Within DFT-r2SCAN, V8Rh (I4/mmm) (+2.4% uniaxial strain along [001]) is found to have a unit-cell edge length a of 8.850 Å, a c of 3.060 Å, a ρ of 7.074 g/cm³, a mean distance to the closest neighbouring atom of 2.566 Å, a minimum first-shell distance around Rh of 2.611 Å and a longest Rh bond length in the first coordination shell of 2.611 Å.